First-principles data

- Ca2LaTaN4 (space group Pmn2_1), electron transport: r2SCAN with spin–orbit coupling thermoelectric power at 900 K and a carrier density of 1e+18 cm⁻³ -678 uV/K, thermoelectric power at 900 K and a carrier density of 1e+19 cm⁻³ -480 uV/K, thermoelectric power at 900 K and a carrier density of 1e+20 cm⁻³ -286 uV/K, thermoelectric power at 900 K and a carrier density of 1e+21 cm⁻³ -126 uV/K
- Sr2Mn(OH)6 (space group P21/c): r2SCAN+U root-mean-square displacement of Sr along one axis at 0 K 0.044 angstrom, root-mean-square displacement of Mn along one axis at 0 K 0.046 angstrom, root-mean-square displacement of O along one axis at 0 K 0.068 angstrom, root-mean-square displacement of H along one axis at 0 K 0.140 angstrom
- Hf2Pd2GaSb (space group I-42d): DFT-r2SCAN (remark: signs depend on the cell's orientation) piezoelectric stress constant (e14) -0.34 C m⁻², piezoelectric stress constant (e36) -0.29 C m⁻²
- Na2Mg2AsP (space group P4mm): DFT-r2SCAN mean Na on-site force constant 25 N/m, mean Mg on-site force constant 101 N/m, mean As on-site force constant 102 N/m, mean P on-site force constant 100 N/m